{"formula": "C10H8I2N2Pt", "sg": "#15", "case": "under an applied pressure of 4 GPa", "xc": "rVV10", "remark": "without LO-TO splitting", "top zone-centre optical mode [cm-1]": 3137}
{"formula": "CsICl6", "sg": "#148", "xc": "PET-MAD-S 1.6 (machine-learned potential)", "remark": "without LO-TO splitting", "top zone-centre optical mode [cm-1]": 275}
{"formula": "In2AlP3 (indium aluminum phosphide)", "sg": "#44", "case": "lattice parameters set to In2AlAs3 values", "xc": "r²SCAN", "remark": "without LO-TO splitting", "top zone-centre optical mode [cm-1]": 361}
{"formula": "La-In compound LaIn3", "sg": "#221", "case": "lattice parameters set to CaIn3 values", "xc": "PET-MAD-S 1.6 (machine-learned potential)", "remark": "without LO-TO splitting", "top zone-centre optical mode [cm-1]": 140}
{"formula": "Ag-Cu-Co-Sn compound AgCuCoSn", "sg": "#47", "xc": "SG4", "remark": "without LO-TO splitting", "top zone-centre optical mode [cm-1]": 221}
{"formula": "mercuric bromide (HgBr2)", "sg": "#36", "xc": "optB88-vdW", "remark": "doubtful: it relaxed to a cell whose proportions differ from the given one's by over 8%; without LO-TO splitting", "top zone-centre optical mode [cm-1]": 166}
{"formula": "C14N2H6SeS", "sg": "#1", "case": "under an applied pressure of 1.5 GPa", "xc": "rVV10", "remark": "without LO-TO splitting", "top zone-centre optical mode [cm-1]": 3156}
{"formula": "Co-Ni compound Co5Ni3", "sg": "#65", "xc": "MEAM (force field)", "remark": "without LO-TO splitting", "top zone-centre optical mode [cm-1]": 299}